DFT results

GGA-PBE gives Au ((001) plane strained biaxially by +1.5%) a density of electronic states g(E) within roughly 0.2 eV on either side of the Fermi level of 0.291 states/eV per atom, an average electron speed at the Fermi level of 13.32 10⁵ m/s and a mean in-plane stress (negative in compression) of 0.379 GPa.

LDA gives alpha-Sn (#227) ((001) plane strained biaxially by -0.5%) a density of electronic states g(E) within roughly 0.2 eV on either side of the Fermi level of 0.076 states/eV per atom.

GGA-PBEsol gives GeSiCSn (Pmm2) a density of electronic states g(E) within roughly 0.2 eV on either side of the Fermi level of 0.292 states/eV per atom.

LDA (VWN) gives NiPtAu2 (P-6m2) (on the lattice of PdPtAu2) a density of electronic states g(E) within roughly 0.2 eV on either side of the Fermi level of 0.996 states/eV per atom, an average electron speed at the Fermi level of 3.504 10⁵ m/s, a spin polarization P close to the Fermi level of -52.46 % and a highest spin moment of any atom of 0.445 μ_B.

GGA-PBEsol predicts that WC-type NbN ((0001) plane strained biaxially by +1%) has a density of electronic states g(E) within roughly 0.2 eV on either side of the Fermi level of 0.126 states/eV per atom, a strain energy per atom of 4.931 meV atom⁻¹ and a mean in-plane stress (negative in compression) of 7.444 GPa.

PBEsol+SOC gives TiW (#65) (+3.6% uniaxial strain parallel to [001]) a density of electronic states g(E) within roughly 0.2 eV on either side of the Fermi level of 1.481 states/eV per atom and an average electron speed at the Fermi level of 3.664 10⁵ m/s.

LDA gives RuRhCo2 (#156) ((0001) plane strained biaxially by -0.75%) a density of electronic states g(E) within roughly 0.2 eV on either side of the Fermi level of 1.074 states/eV per atom, an average electron speed at the Fermi level of 3.661 10⁵ m/s, a spin polarization P close to the Fermi level of 1.34 %, a highest spin moment of any atom of 1.464 μ_B, a strain energy per atom of 2.769 meV atom⁻¹ and a mean in-plane stress (negative in compression) of -5.372 GPa.

rev-vdW-DF2 predicts that TaWTe4 (P-6m2) has a density of electronic states g(E) within roughly 0.2 eV on either side of the Fermi level of 0.528 states/eV per atom.

GGA-PBEsol predicts that TiWRu3Ni3 (#25) has a density of electronic states g(E) within roughly 0.2 eV on either side of the Fermi level of 0.965 states/eV per atom.

r²SCAN predicts that BP (#194) has a density of electronic states g(E) within roughly 0.2 eV on either side of the Fermi level of 0.243 states/eV per atom and an average electron speed at the Fermi level of 11.04 10⁵ m/s.

GGA-PBE gives CoFe (#221) a density of electronic states g(E) within roughly 0.2 eV on either side of the Fermi level of 0.608 states/eV per atom, a spin polarization P close to the Fermi level of -50.34 % and a highest spin moment of any atom of 2.937 μ_B. In the lab, it shows an ordered moment of 2.9 μB (for Fe, ordered alloy, neutron diffraction and magnetometer).

LDA predicts that TaNb2 (#69) ((001) in-plane biaxial strain of -2.4%, no out-of-plane cell relaxation) has a density of electronic states g(E) within roughly 0.2 eV on either side of the Fermi level of 1.416 states/eV per atom and an average electron speed at the Fermi level of 4.826 10⁵ m/s.